r2SCAN+rVV10 predicts that a Zr atom (in Cl2Zr; bonded to 2 Cl, and to 4 O of the surface) of the adsorbed product of the step O-H* + O-ZrCl3* → (O)2ZrCl2* + HCl (earlier: ZrCl4 binds at O-H and loses Cl as HCl) on hydroxylated α-Al2O3(0001), with 15.3 bridging OH per nm² (coverage 0.73 per nm²) (remark: the product may have lower forms) has a distance from Zr to its nearest bonded Cl neighbour of 2.43 angstrom, a longest Zr–Cl bond of 2.54 angstrom, a distance from Zr to the nearest surface O atom of 1.90 angstrom, a length of the longest bond from zirconium to surface oxygen of 2.54 angstrom and a height above the topmost non-hydrogen atom of the adsorbate-free surface of 1.1 angstrom. r2SCAN+rVV10 predicts that a Zr atom (in Cl3Zr; bonded to 3 Cl, and to O of the surface) of reacted ZrCl4 (split into Cl3Zr (on O) and Cl (on Si)) on dried amorphous SiO2, with strained, exposed Si and 1.4 free OH per nm² (coverage 0.69 per nm²) (remark: one small patch, and a learned potential made the glass; the surface is metastable, as it has a lower form; other products may be lower) has a distance from Zr to its nearest bonded Cl neighbour of 2.33 angstrom, a longest Zr–Cl bond of 2.35 angstrom, a Zr–O bond length to the surface of 1.92 angstrom and a height above the topmost non-hydrogen atom of the adsorbate-free surface of 0.9 angstrom. r2SCAN+rVV10 gives a Zr atom (bonded to 4 Cl, and to Ru of the surface) of intact adsorbed ZrCl4 on clean (110)-oriented RuAl surface (adsorbate coverage of 1.00 per nm²) a distance from Zr to its nearest bonded Cl neighbour of 2.52 angstrom, a longest Zr–Cl bond of 2.65 angstrom, a Zr–Ru bond length to the surface of 2.31 angstrom and a height above the topmost non-hydrogen atom of the adsorbate-free surface of 2.1 angstrom. r2SCAN+rVV10 predicts that a Zr atom (in Cl3Zr; bonded to 3 Cl, and to 3 O of the surface) of reacted ZrCl4 (split into Cl3Zr (on Hf and O) and Cl (on Hf)) on hydroxylated monoclinic HfO₂(-111) surface (2.3 terminal OH/nm², 2.3 bridging OH/nm²) (adsorbate coverage of 0.76 per nm²) (remark: other products may be lower) has a distance from Zr to its nearest bonded Cl neighbour of 2.36 angstrom, a longest Zr–Cl bond of 2.57 angstrom, a distance from Zr to the nearest surface O atom of 2.01 angstrom, a length of the longest bond from zirconium to surface oxygen of 2.24 angstrom and a height above the topmost non-hydrogen atom of the adsorbate-free surface of 0.4 angstrom. r2SCAN+rVV10 predicts that a Zr atom (in Cl3Zr; bonded to 3 Cl, and to 2 O of the surface) of the adsorbed product of the step O-H* + ZrCl4 → O-ZrCl3* + HCl on hydroxylated (0001) surface of wurtzite ZnO with 5.6 bridging OH groups per nm² (adsorbate coverage of 0.92 per nm²) (remark: the slab has an unscreened polarization field; the product may have lower forms) has a distance from Zr to its nearest bonded Cl neighbour of 2.38 angstrom, a longest Zr–Cl bond of 2.65 angstrom, a distance from Zr to the nearest surface O atom of 1.83 angstrom, a length of the longest bond from zirconium to surface oxygen of 2.05 angstrom and a height above the topmost non-hydrogen atom of the adsorbate-free surface of 1.5 angstrom. r2SCAN+rVV10 gives a Zr atom (bonded to 4 Cl, and to N of the surface) of intact adsorbed ZrCl4 on (0001) face of beta-Si₃N₄ bearing 6.0 NH₂ and 6.0 NH species per square nanometre (adsorbate coverage of 0.67 per nm²) a distance from Zr to its nearest bonded Cl neighbour of 2.36 angstrom, a longest Zr–Cl bond of 2.38 angstrom, a Zr–N bond length to the surface of 2.38 angstrom and a height above the topmost non-hydrogen atom of the adsorbate-free surface of 2.4 angstrom. r2SCAN+rVV10 predicts that a Zr atom (bonded to 4 Cl, and to 2 Si and 2 Ti of the surface) of intact adsorbed ZrCl4 on clean C54 TiSi₂(001) surface (adsorbate coverage of 0.64 per nm²) (remark: the thin slab distorts; the surface is metastable, as it has a lower form; partly dissociated, with a bond stretched by over 18%) has a distance from Zr to its nearest bonded Cl neighbour of 2.51 angstrom, a longest Zr–Cl bond of 2.77 angstrom, a Zr–Si bond length to the surface of 2.58 angstrom, a Zr–Ti bond length to the surface of 3.16 angstrom and a height above the topmost non-hydrogen atom of the adsorbate-free surface of 2.1 angstrom.